First-principles data

Compound, Symmetry, Theory, Result
Cs5CaNi4F15, "P63/mmc, no. 194", DFT-HSE06, calculated minimum direct band gap 6.33 eV
Ag2CdSnTe4, I-42m, DFT-HSE06, calculated minimum direct band gap 0.59 eV; calculated E_g^SOC 0.35 eV; calculated lowest direct bandgap including spin-orbit interaction 0.35 eV
Ac2InSbO7, "Imma, no. 74", DFT-r2SCAN, calculated minimum direct band gap 2.56 eV; calculated E_g^SOC 2.57 eV
K2RaSnPo4, I-42m, DFT-HSE06, calculated minimum direct band gap 1.05 eV; calculated E_g^SOC 0.69 eV; calculated lowest direct bandgap including spin-orbit interaction 0.78 eV
UOCl2, Pbam, r2SCAN+U, calculated minimum direct band gap 1.31 eV; calculated E_g^SOC 1.22 eV
Li2SnGeSe4, "Cm, no. 8", r2SCAN+rVV10, calculated minimum direct band gap 1.86 eV; calculated E_g^SOC 1.64 eV
elpasolite Cs2NaGdBr6, -, r2SCAN+rVV10, calculated minimum direct band gap 3.60 eV
YTa3O9, "Pnma, no. 62", DFT-HSE06, calculated minimum direct band gap 4.31 eV; calculated E_g^SOC 4.28 eV; calculated lowest direct bandgap including spin-orbit interaction 4.28 eV